DFT (PBEsol) run on tetragonal BaAl4 [I4/mmm], at 4 GPa finished: electronic density of states near the Fermi level (within about 0.2 eV) = 0.247 states/eV per atom